| formula | symmetry | theory | mean imaginary part of the interband dielectric function from 800 to 2500 nm |
|---|---|---|---|
| Y2MgBi | P4/mmm | r2SCAN+rVV10 | 17 |
| RuPt8 | I4/mmm | r²SCAN | 72 |
| YSb2 | No. 64 | r2SCAN+rVV10 | 23 |
| SnPd2RuSc4 | No. 166 | r²SCAN | 39 |
| AlMn4GeC2 | No. 187 | r²SCAN | 28 |
| Sn2Zr3ScC2 | No. 156 | r²SCAN | 27 |
| Zn13Ru | No. 12 | r²SCAN | 40 |
| Ga2CuPdY | No. 119 | r²SCAN | 32 |